GLLB-SC predicts that a two-dimensional crystal of orthorhombic germanium selenide (1L) (remark: doubtful) has a directional harmonic mean hole mass ⟨1/m$_{h}$*⟩⁻¹ of 0.189 m_0.

DFT (PBEsol) predicts that ZrTi$_{3}$S$_{7}$O (Cm, no. 8) has a directional harmonic mean hole mass ⟨1/m$_{h}$*⟩⁻¹ of 1.309 m_0.

rev-vdW-DF2 gives a two-dimensional crystal of SnGeBi$_{4}$Te$_{8}$ (C2/m, no. 12) (2-layer-thick film) a directional harmonic mean hole mass ⟨1/m$_{h}$*⟩⁻¹ of 0.334 m_0.

rev-vdW-DF2 predicts that W$_{2}$MoS$_{4}$Se$_{2}$ (Cm, no. 8) has a directional harmonic mean hole mass ⟨1/m$_{h}$*⟩⁻¹ of 0.796 m_0.